Calculated properties

| Compound | Space group | Case | Functional | Remark | Result |
|---|---|---|---|---|---|
| rhombohedral AlGaN2 | R3m | at 6 GPa | N12 | - | calculated bandgap 3.2 eV |
| trigonal Ga3NPSb | P3m1 | - | PBEsol | - | ΔH_f 0.0 eV atom⁻¹ |
| hexagonal Al4Sc3Ge2 | P-62m | lattice parameters set to Y3Al4Ge2 values | PBEsol | - | 300 K lattice-scattering resistivity in the basal plane 106.2 μΩ·cm; c-axis resistivity due to electron-phonon scattering at 300 K 86.64 μΩ·cm; electron-phonon interaction constant lambda 0.617; mean free path of electrons at 300 K 2.569 nm |
| rhombohedral Zn3Hg2S5 | R3m | - | PBEsol | - | hole effective mass m_h* harmonically averaged over directions 0.252 mₑ; isotropic shear modulus μ (Hill approximation) 24.15 GPa; Hill-averaged Young's modulus 64.84 GPa; C11 96.78 GPa; C12 51.68 GPa |
| rhombohedral Cu2RhBa | R3m | - | PET-MAD-S 1.6 (machine-learned potential) | without LO-TO splitting | highest optical phonon frequency at Γ 230 cm^-1 |
| monoclinic Sn2Ge3Se6 | C2 | - | r2SCAN | - | mean density of states in a window of roughly ±0.4 eV centred on E_F 0.300 states/eV per atom |
| orthorhombic AlIn3P3As | Amm2 | (010) in-plane biaxial strain of -2.4% | r2SCAN | - | longest Al–neighbour distance in the first coordination sphere 2.450 Å; perpendicular strain ε_⊥ along the (010) normal 1.761 % |
| trigonal Al4AsSb3 | P3m1 | - | PET-OMat-S (machine-learned potential) | - | C44 24.70 GPa; ν (Hill average) 0.260; Vickers hardness H_V from an empirical formula 4.434 GPa; speed of sound (longitudinal, polycrystalline) 4.763 km s⁻¹; aggregate shear-wave velocity V_S 2.713 km s⁻¹; θ_D^el 293.8 K |
| orthorhombic BiSc2SbO8 | Immm | - | HSE06 | - | ΔH_f -2.2 eV atom⁻¹ |
| monoclinic AgSbS | C2/m | at 4.5 GPa | PET-MAD-S 1.6+D3(BJ) (machine-learned potential) | - | softest optical mode frequency at q = 0 (negative if unstable) 45.91 cm^-1 |
| monoclinic SnHfO4 | C2/c | (100) in-plane biaxial strain of -0.75% | PBEsol | - | strain-induced change in total energy 1.675 meV/atom; average in-plane normal stress (+ tensile, − compressive) -3.215 GPa |
| hexagonal Sn2Al3CoY3 | P-62m | - | HSE06 | - | C33 166.7 GPa; C44 87.58 GPa; ν (Hill average) 0.204; speed of sound (longitudinal, polycrystalline) 5.462 km s⁻¹; aggregate shear-wave velocity V_S 3.332 km s⁻¹; θ_D^el 395.8 K |
| Pb4CGe3 | P-4m2 | +3% biaxial strain in the (001) plane | HSE06 | - | calculated bandgap 0.0 eV |
| YAl2GaN4 | Pm | - | SevenNet-0 (machine-learned potential) | - | softest optical mode frequency at q = 0 (negative if unstable) 120.1 cm^-1 |
| tetragonal AlIn2YN4 | I-4 | - | PET-OMAD-S (machine-learned potential) | - | average volume per atom 15 Å3/atom |
| MoP | I41md | - | BEEF-vdW | - | softest optical mode frequency at q = 0 (negative if unstable) 146.2 cm^-1 |